Task: estimate the r²SCAN+U result for RbNiAsO₄ (R3̄).
Answer: net magnetic moment 0.0 μB per atom

Q: What does r²SCAN give for Sr2Zn5Si3 (P4mm)?
A: The net magnetic moment is 0.0 μB per atom.